| formula | symmetry | system | functional | remark | energy relative to the CsCl-type phase [meV/atom] |
|---|---|---|---|---|---|
| TlI | Cmcm | - | r2SCAN | doubtful: it includes the strain energy of another functional's geometry | -18.22 |
| tetragonal NbRu intermetallic | P4/mmm | - | r2SCAN | doubtful: it includes the strain energy of another functional's geometry | -26.33 |
| B19 TiPt | - | - | PET-OMAD-S (machine-learned potential) | - | -188.2 |
| monoclinic InGa intermetallic | C2/m | - | rSCAN | doubtful: it includes the strain energy of another functional's geometry | -8.90 |
| CuZr | Cm | - | PET-MAD-S 1.6 (machine-learned potential) | - | -51.65 |
| L10 FePt | P4/mmm | - | EAM (force field) | - | 1.66 |
| rhombohedral FeNi intermetallic | R-3m | - | LDA | doubtful: it includes the strain energy of another functional's geometry | -122.1 |
| B2 MgY | - | initial space group: Pmma | WC | doubtful: it includes the strain energy of another functional's geometry | 0.32 |
| rocksalt TlCl | Fm-3m | - | RPBE | doubtful: it includes the strain energy of another functional's geometry | -92.51 |
| tetragonal AgZn intermetallic | P4/mmm | - | MACE-MPA-0 (machine-learned potential) | - | 0.00 |
| TiPd | R-3m | - | MEAM (force field) | - | 230.8 |
| rhombohedral GaBi intermetallic | R-3m | - | PBEsol | doubtful | 46.44 |